DD-r²SCANH gives a neutral missing Ag atom in MnAgBr3 (#12) (30-atom host supercell) a calculated widest gap near the Fermi level of 3.887 eV, a calculated gap between filled and empty levels of 0.000 eV, a net spin moment of the cell of 29 μB and a largest spin moment on one atom of 4.553 μB.

DFT-r2SCAN predicts that Se incorporated on the S sublattice in InSc2S (#166) (substituted fraction x = 1/7) has a density of states within about 0.4 eV of the Fermi level of 0.472 states/eV per atom.

SCAN gives BiTlAg2Cl6 (#146) a calculated widest gap near the Fermi level of 2.859 eV and a calculated gap between filled and empty levels of 2.859 eV.

DFT-r2SCAN gives the (100) surface of Co8Sn (I4/mmm) (11.3 Å film) a mean distance to the nearest neighbour of 2.372 Å, a distance between the film's outermost nuclei of 9.911 Å and a shortest distance between two atoms of 2.266 Å.